Crystal; Space group; Case; Functional; Remark; Result
bare (100) face of TiN; -; "reaction [C4H9O3P]H* + RuCp2 → [C4H9O3P]Ru(C5H5)* + CpH (RuCp2 = bis(cyclopentadienyl)ruthenium) at a full inhibitor layer of butylphosphonic acid (bound by BuPO3H2 → PC4H10O3* + ½ H2; 5.6 per nm²), 1.78 nm² periodic slab model"; optB88-vdW//r2SCAN+rVV10; "not checked against measurements; from a constrained structure, not a true saddle"; transition-state energy referenced to the reactants at infinite separation 8.55 eV
Mg-substituted rutile TiO₂ (8-f.u. supercell, 1 Mg_Ti, 1 oxygen vacancy); -; space group Cm, lowest-energy configuration sampled, fully relaxed at zero pressure, a ≤ b in the parent rutile frame; DFT (LDA); the same calculation in PBEsol on the r2SCAN+rVV10 structure missed its lab check; "ε_∞,aa 6.10; b-axis optical permittivity 6.10; cc component of the high-frequency dielectric tensor ε_∞ 6.91"
2H-WSe₂; -; vacancy on the selenium sublattice, 2H polytype, at the measured lattice, charge 0, atom: Se with 3 W at 2.49 Å, 3.5 Å from the defect; HSE06 ΔSCF on r2SCAN geometries; such values missed their lab check, which had only other elements; Se 3d BE shift vs. pristine crystal -0.09 eV
gas-phase reaction SiH2(NEt2)2 → SiH(NEt2) + HNEt2; -; -; transition-state theory on ωB97M-V//PBE0-D3(BJ); not checked against measurements; "log10 of the high-pressure-limit rate constant in s⁻¹ at 200 °C -18.5; log10 of the high-pressure-limit rate constant in s⁻¹ at 300 °C -12.9; log10 of the high-pressure-limit rate constant in s⁻¹ at 400 °C -9.1"
nitrided SiO₂/4H-SiC (polar faces); -; "added O atom (bonded to 1 C at 1.43 Å and 1 Si at 1.73 Å with an angle of 123°; 0.6 Å into the amorphous SiO2 from the interface at the C face (000-1) of 4H-SiC) at interstitial O (charge -2; 0.6 Å into the amorphous SiO2 from the interface at the C face (000-1) of 4H-SiC) in a stack"; PBEsol ΔSCF on HSE06 geometries; "atoms' shifts narrowly missed their lab check; one small model of the interface; a lower structure may be missing"; "E_B − ⟨E_B⟩ for O 1s (average taken inside the amorphous SiO₂ without the defect) -2.35 eV; initial-state O 1s CLS vs. the mean line of the defect-free a-SiO₂ interior -1.22 eV; core-hole relaxation contribution to the O 1s chemical shift vs. the defect-free a-SiO₂ interior average -1.13 eV"
Pca2_1 ZrO₂:(Y,Ge) with 6.25% Y and 3.12% Ge on the cation sublattice and 1.56% charge-compensating V_O on the O sublattice; -; zero stress, single Zr₂₉Y₂GeO₆₃ SQS, single domain, axis 1 ∥ long axis, axis 3 ∥ P (fluorite reference); r2SCAN+rVV10; "not checked against measurements; functionals disagree widely"; "piezoelectric charge coefficient (d33) -1.7 pm/V; effective thin-film piezoelectric constant d33,f, clamped in plane, along c -3.06 pm/V"
freestanding (001)-oriented ZrO₂ thin film 6 cation layers thick, cut from the ferroelectric orthorhombic Pca2_1 phase; -; polar axis ∥ c, H₂O coverage of 4 per 27 Å² cell on each face, face signs from as-cut P; one-shot HSE06 on r2SCAN+rVV10 orbitals and geometries; not checked against measurements; energy of the parent bulk crystal relative to the bulk monoclinic (P21/c) phase 62.4 meV per cation
the gas-phase ligand exchange BCl3 + Al(CH3)3 → BCl2CH3 + Al(CH3)2Cl; -; -; transition-state theory with Eckart tunneling on r2SCAN-D4//ωB97X-D3(BJ); "not checked against measurements; overstated, as the saddle lies below the reactants"; "log10 k_HPL at 100 °C (k in cm³/molecule/s) -14.8; log10 k_HPL at 200 °C (k in cm³/molecule/s) -14.7; log10 k_HPL at 300 °C (k in cm³/molecule/s) -14.6; log10 k_HPL at 400 °C (k in cm³/molecule/s) -14.5"
monoclinic HfO2; P21/c; interstitial Ir, in its lowest form at each charge; DFT-HSE06; not checked against measurements; "relaxation volume in charge state +1 with the Fermi level at the valence band maximum 11.3 Å3; charge-state +1 relaxation volume, Fermi level pinned to the conduction band edge 11.3 Å3; dE_f/dε_∥ ((001) biaxial strain, tension positive, charge state +1, E_F = E_VBM) -253 meV/%; strain derivative of the defect formation energy under uniaxial tension along [100], charge state +1, Fermi level at the VBM -158 meV/%"
CHCC(a) → CH(a) + C2(a) on the tungsten (110) surface; -; -; harmonic transition-state theory on r2SCAN+rVV10//rev-vdW-DF2; the same calculation in rev-vdW-DF2 missed its lab check on barriers; "log10 k_f(200 °C) in s⁻¹ 9.8; log10 k_f(300 °C) in s⁻¹ 10.4; log10 k_f(400 °C) in s⁻¹ 10.8; log10 of the reverse rate coefficient in s⁻¹ per surface site at 300 °C, for unit coverages of the reacting species -2.6"
bare Mo(110); -; ordered monolayer of the thiol C8H18S (R-SH → RS* + ½ H2, R = octyl), 4.77 molecules per nm², 1 per cell; optB88-vdW on rev-vdW-DF2 geometries; "not checked against measurements; noisy by about 0.05 eV"; φ (uncoated substrate) 4.84 eV
amorphous mixed oxide of indium, gallium and zinc in the atomic proportions 1:3:2; -; "O atom (bonded to 1 In and 2 Ga; 3.57 Å from the defect) at an O vacancy (charge +2; the missing O was bonded to 2 In and 2 Zn; nearest metals In at 2.0 Å, In at 2.2 Å, Zn at 2.7 Å, Zn at 3.2 Å and Zn at 3.7 Å)"; DFT-r2SCAN; "such values missed their lab check; a learned potential made the glass"; "¹⁷O quadrupolar coupling constant C_Q 4.30 MHz; asymmetry parameter η of the electric field gradient tensor 0.84"
bixbyite In₂O₃; No. 206; chromium incorporated on the indium sublattice, ground-state configuration in each charge state; DFT-r2SCAN; not checked against measurements; "relaxation volume in charge state +2 with the Fermi level at the valence band maximum -6.9 Å3; charge-state +2 relaxation volume, Fermi level pinned to the conduction band edge 3.9 Å3"
low-density non-crystalline InGaZnO₄ (mass density 5.53 g/cm³); -; "In atom (bonded to 5 O; 3.95 Å from the defect) at interstitial H (charge +1; as a hydroxyl; nearest metals Ga at 2.3 Å, Ga at 2.3 Å, Zn at 2.5 Å, In at 2.9 Å and In at 3.0 Å)"; LAK on r2SCAN geometries; "such values missed their lab check, which had only other elements; a learned potential made the glass; includes a lasting rearrangement of the glass"; ¹¹⁵In NQCC (C_Q) 134 MHz
Cu/Ir(111) (single adatom, 3% biaxial tensile strain); -; -; r2SCAN+rVV10; "not checked against measurements; the program warned about an electronic state"; lowest hopping diffusion barrier 0.166 eV
clean Ru(0001) surface; -; "reaction Ru(tmm)(CO)3 → Ru(tmm)(CO)3* (between the inhibitors; Ru(tmm)(CO)3 = tricarbonyl(trimethylenemethane)ruthenium) at a full inhibitor layer of isopropanol (bound by iPrOH → C3H7O* + ½ H2; 3.8 per nm²), 1.57 nm² supercell, gas pressure 10 Pa"; transition-state theory on rev-vdW-DF2//r2SCAN+rVV10; "not checked against measurements; from a constrained structure, not a true saddle; other bonds change too; the top may be a constrained point on the way into the layer; with estimated vibrations"; "log₁₀ of the net reaction rate per surface site (s⁻¹) at 150 °C, side reactions ignored -13.6; log₁₀ of the net reaction rate per surface site (s⁻¹) at 250 °C, side reactions ignored -11.2; log₁₀ of the net reaction rate per surface site (s⁻¹) at 350 °C, side reactions ignored -9.5"
gas-phase reaction ScCp3 + HF → ScCp2F + CpH; -; -; PBE0-D3(BJ); not checked against measurements; "enthalpy of reaction at 298 K -95.3 kJ/mol; ΔS of reaction at T = 298 K and p = 1 bar 62 J/(mol K)"
O_ad on free-standing ML GaSe; -; -; rev-vdW-DF2; "the same atoms are lower as another defect; not checked against measurements"; binding energy of the free neutral atom to the sheet (positive if bound) 3.39 eV
GaAs; No. 186; four-layer cubic inclusion on (0001), both faces combined, in a supercell with a 59 Å repeat; DFT-r2SCAN; "not checked against measurements; a shift away from the gap comes only from the repetition"; "calculated decrease in band gap 0.008 eV; valence band maximum relative to that of the perfect crystal -0.011 eV; conduction band offset relative to the perfect crystal (positive upward) -0.019 eV"
ZrO₂ with the monoclinic P21/c structure and dual cation substitution by Lu (12.5%) and Ta (12.5%); -; 0 GPa, Zr₂₄Lu₄Ta₄O₆₄ quasirandom supercell, single configuration; r2SCAN+rVV10; -; "crystallographic density 6.899 g/cm^3; effective frequency of the polar phonons 341 cm^-1"
amorphous SiO₂ after drying, with 1.4 free OH/nm² and exposed, strained Si centers; -; C atom (bonded to 3 H and C) of intact adsorbed BuSH, coverage = 0.69/nm2; PBEsol ΔSCF on r2SCAN+rVV10 geometries; "not checked against measurements; one small patch, and a learned potential made the glass; the surface is metastable, as it has a lower form"; core-level C 1s binding-energy shift (relative to C bonded to 3 H and C in gaseous BuSH) -0.42 eV
GaN(10-10), with one OH on each top Ga and one H on each top N; -; etch step *Ga + *OH + HI(g) → *Ga-I + H2O(g) (HI turning OH into H2O), 0.99 nm² cell; r2SCAN+rVV10; -; ZPE(separated products) − ZPE(separated reactants) 0.07 eV
amorphous Ga-Zn mixed oxide with a molar Ga-to-Zn ratio of 1:5; -; "O atom (bonded to 1 Ga and 2 Zn; 2.72 Å from the defect) at an O vacancy (charge +2; the missing O was bonded to 1 Ga and 2 Zn; nearest metals Zn at 2.0 Å, Ga at 2.0 Å, Zn at 2.5 Å, Zn at 3.2 Å and Ga at 3.2 Å)"; HSE06 on r2SCAN geometries; "such values missed their lab check; a learned potential made the glass"; ¹⁷O quadrupolar coupling constant C_Q 4.53 MHz
ZrCo₂Si₂; No. 139; -; DFT-PBEsol; not checked against measurements; "a-axis ρ₀λ figure of merit in the constant-mean-free-path approximation 16.1 ×10⁻¹⁶ Ω m²; ρ₀λ product along c (constant mean free path approximation) 8.20 ×10⁻¹⁶ Ω m²; ρλ averaged over directions at constant λ 12.2 ×10⁻¹⁶ Ω m²"
one Pd atom on free-standing pristine monolayer h-BN, at 4% biaxial tension; -; -; HSE06+rVV10 on r2SCAN+rVV10 geometries; not checked against measurements; barrier to cross the sheet from its landing position 6.23 eV
otherwise uncovered (001) face of silicon in its 2×1 reconstruction; -; band of the Ge-H stretch of GeH bonded to Ge and two Si (2 modes per cell) at the reacting site before the step H* + H* → H2(g) (at the two atoms of one dimer (Ge-H and Ge-H)), slab model with a cell area of 2.4 nm²; rev-vdW-DF2; -; intensity-weighted mean harmonic frequency 1985 cm^-1
an antiparallel bilayer of WS2 sliding from AbA BaB to AbA CbC stacking; -; sites lettered from the bottom, anions in capitals; DFT (LDA); not checked against measurements; "lattice constant (fixed at the monolayer value) 3.131 Å; barrier height ΔE for sliding out of the AbA BaB registry 31.49 meV per unit cell; barrier height per area ΔE/A for sliding out of AbA BaB stacking 3.709 meV/Å²; energy barrier for sliding out of the AbA CbC configuration 2.78 meV per unit cell; peak interlayer shear stress on sliding from AbA BaB stacking 781 MPa"
gas-phase reaction PH2(nPr) → PH3 + propene; -; -; transition-state theory on ωB97M(2)//PBE0-D3(BJ); not checked against measurements; "log10 of the high-pressure-limit rate constant in s⁻¹ at 200 °C -19.8; log10 of the high-pressure-limit rate constant in s⁻¹ at 300 °C -13.9; log10 of the high-pressure-limit rate constant in s⁻¹ at 400 °C -9.8"
[RuF₅(H₂O)]⁻ + F⁻ = [RuF₆]²⁻ + H₂O (aqueous); -; -; LC-ωPBE-D3(BJ)/SMD//B3LYP-D4 with no outer waters; "the same calculation in ωB97M-V/SMD missed its lab check; the method's mean absolute error on like measurements is 8.8 log units"; log₁₀ K_bind (25 °C) 13.1
SiO2 on Si(001) (model 2); -; Si dangling bond (backed by three Si, a centre of the Pb family) near the interface, 1.2 Å into the Si from interface 2, total charge 0, reaction: Si-H + H2O → Si-OH + H2; DFT-r2SCAN; "one path at one site in one model; not checked against measurements"; reaction energy (negative = exothermic) -0.33 eV
the reaction SiClCH2CHCH2* → SiCH2CHCH2* + Cl* on Si-terminated IrSi(011) (axes b < a < c); -; -; RPBE//rev-vdW-DF2; the saddle has no imaginary mode on a rigid slab; activation barrier relative to the adsorbed reactant 0.35 eV
Ta₂Si; No. 140; tantalum atoms randomly occupying silicon lattice sites, defect-to-lattice-site ratio 6.2:100, corresponding to 19% of the silicon positions; DFT-PBEsol; many defects may have changed form on relaxing; Fermi-level DOS per atom 0.68 states/(eV atom)